Calculated properties

- Si2SnGe [P31m], -3% (0001) biaxial strain: GGA-PBEsol strain perpendicular to the (0001) plane 1.331 %
- InGaSe2Te [R3m], fixed BiGaSe2Te cell: DFT-LDA Fermi-level density of states 0.349 states/eV per atom
- Zn2SnGeO6 [R3], pressure: 12 GPa: GGA-PBE lattice constant a 5.130 Å, lattice parameter c 13.60 Å, mass per unit volume 6.721 g/cm³, mean nearest-neighbour distance 1.939 Å, shortest center-to-vertex distance in the O coordination polyhedron 1.880 Å, maximum first-shell bond length around oxygen 2.223 Å
- Mn3GaN [P4/mmm]: optB86b-vdW (remark: not the ground state) net spin moment 0.00 μ_B/atom
- HfWC [Pnma]: GGA-PBE V/N 14.2 Å3/atom
- NbMoS4, 2D slab, uniaxially strained in-plane by -0.75%, normal to a shortest lattice vector: GGA-PBEsol workfunction 6.02 eV
- Ba3SrO4 [Pm-3m], +1.5% uniaxial strain along [001]: optB88-vdW hole eff. mass (directional harmonic avg.) 0.941 m_0, strain-induced change in total energy 1.881 meV/atom, longitudinal stress in uniaxial tension (+) or compression (−) 1.865 GPa
- NaNbO3 [R3c]: GGA-PBEsol total energy with respect to the Cmcm structure -5.95 meV/atom